Calculated properties

formula, space group, case, theory, remark, principal ¹⁷O hyperfine value (smallest in size) [MHz], principal ¹⁷O hyperfine value (middle in size) [MHz], principal ¹⁷O hyperfine value (largest in size) [MHz], core-polarization part of the isotropic ¹⁷O hyperfine coupling [MHz]
m-HfO2, -, "nitrogen–indium defect pair (N(O)–In(Hf)), charge -1, spin 1/2, on the O site with 3 Hf at a mean 2.08 Å, about C1 symmetry, nucleus: O with 4 Hf at 2.13 to 2.25 Å, 2.94 Å from the atom with the most spin", hybrid DFT (HSE06), this charge is never the stable one, -3.38, -3.43, -10.9, 1.78
wurtzite ZnO, P6_3mc, "osmium-on-zinc substitution (Os(Zn)), charge +3, spin 1/2, about Cs symmetry, nucleus: O with 1 Os at 1.85 Å and 3 Zn at 2.12 to 2.19 Å, 1.85 Å from the atom with the most spin, mean of 2 alike", hybrid DFT (HSE06), -, 3.67, 4.45, -14.0, 1.60
rutile TiO2, P4_2/mnm, "technetium-on-titanium substitution (Tc(Ti)), charge -2, spin 3/2, about Cs symmetry, nucleus: O with 3 Ti at 1.87 to 2.03 Å, 4.58 Å from the atom with the most spin", hybrid DFT (HSE06), this charge is never the stable one, 0.10, 2.78, 3.41, -0.41
cassiterite (SnO2), -, "silver-on-tin substitution (Ag(Sn)), charge -1, spin 1, about D2h symmetry, nucleus: O with 3 Sn at 2.04 to 2.08 Å, 4.69 Å from the atom with the most spin, mean of 2 alike", hybrid DFT (HSE06), -, -4.07, -4.09, -8.27, 0.99
monoclinic ZrO2, P2_1/c, "niobium–hafnium defect pair (Nb(Zr)–Hf(Zr)), charge -1, spin 1, about C1 symmetry, nucleus: O with 2 Zr at 2.01 to 2.09 Å and 1 Nb at 2.14 Å, 2.14 Å from the atom with the most spin", hybrid DFT (HSE06), -, 0.57, 3.30, 6.02, 0.92
corundum (Al2O3), -, "magnesium–gallium defect pair (Mg(Al)–Ga(Al)), charge +1, spin 1, about C1 symmetry, nucleus: O with 3 Al at 1.88 to 2.06 Å and 1 Mg at 2.34 Å, with the most spin", hybrid DFT (HSE06), -, 32.3, 32.4, -139, 47.9
α-quartz SiO2, P3221, "B on Si's site next to Hf on Si's site, charge 0, spin 1/2, about C1 symmetry, nucleus: O with 1 B at 1.49 Å and 1 Si at 1.65 Å, 2.09 Å from the atom with the most spin", hybrid DFT (HSE06), -, 32.0, 32.4, -174, 57.9
alpha-quartz GeO2, P3_121, "silicon–hafnium defect pair (Si(Ge)–Hf(Ge)), charge +1, spin 1/2, about C1 symmetry, nucleus: O with 1 Ge at 1.74 Å and 1 Hf at 1.91 Å, 3.1 Å from the atom with the most spin", hybrid DFT (HSE06), "HSE06, which gave the structure, may spread the hole too far", 2.93, 3.39, -22.8, 7.53
beta-Ga2O3, C2/m, "zinc–nitrogen defect pair (Zn(Ga)–N(O)), charge +2, spin 1, on the Ga site with 4 O at a mean 1.84 Å and the O site with 3 Ga at a mean 1.91 Å, about C1 symmetry, nucleus: O with 1 N at 1.27 Å and 1 Ga at 2.05 Å, 1.27 Å from the atom with the most spin", hybrid DFT (HSE06), the ground state is unsure, 17.3, -30.6, -51.4, 30.9
zircon (ZrSiO4), -, "yttrium-on-zirconium substitution (Y(Zr)), charge 0, spin 1/2, about C1 symmetry, nucleus: O with 1 Si at 1.60 Å, 1 Zr at 2.16 Å and 1 Y at 2.37 Å, 2.46 Å from the atom with the most spin", hybrid DFT (HSE06), the defect's images may have set the spin's place, 8.98, 9.16, -29.4, 10.7
InGaZnO4, P2/m, "nitrogen–nitrogen defect pair (N(O)–N(O)), Ga and Zn ordered in rows, charge +1, spin 1/2, on the O site with 2 Ga and 2 Zn at a mean 1.99 Å and the O site with 2 Ga and 2 Zn at a mean 1.99 Å, about C2h symmetry, nucleus: O with 1 Zn at 2.01 Å and 3 In at 2.17 to 2.20 Å, 3.44 Å from the atom with the most spin, mean of 4 alike", hybrid DFT (HSE06), -, -1.25, -1.29, -3.64, 0.50
ordered Hf0.5Zr0.5O2, Pc, "tungsten–gallium defect pair (W(Hf)–Ga(Hf)), polar orthorhombic phase, Hf and Zr in alternate (001) planes, charge -1, spin 1, about C1 symmetry, nucleus: O with 1 W at 1.99 Å and 2 Zr at 2.03 to 2.14 Å, 1.99 Å from the atom with the most spin", hybrid DFT (HSE06), -, 1.32, -3.94, 6.93, 1.89
MgO, Fm-3m, "vacancy–titanium defect pair (Va(O)–Ti(Mg)), charge 0, spin 1, about C4v symmetry, nucleus: O with 5 Mg at 2.08 to 2.10 Å and 1 Ti at 2.27 Å, 2.27 Å from the atom with the most spin", hybrid DFT (HSE06), -, -0.38, -0.38, 1.87, 0.66